{"compound": "GaGeSb", "space_group": "P-3m1, no. 164", "method": "GGA-PBEsol", "density of states within about 0.2 eV of the Fermi energy [states/eV per atom]": 0.072}
{"compound": "Hg2Cd3Se4Te", "space_group": "Imm2, no. 44", "system": "(100) plane strained biaxially by +1%", "method": "HSE12", "calculated band gap [eV]": 0.85}
{"compound": "Ca2CdPSb", "space_group": "Cmc21", "method": "HSE", "calculated band gap [eV]": 1.40}
{"compound": "TaIr", "space_group": "Pm-3m", "method": "SCAN", "density of states within about 0.2 eV of the Fermi energy [states/eV per atom]": 1.108, "⟨vF⟩ [10⁵ m/s]": 5.530}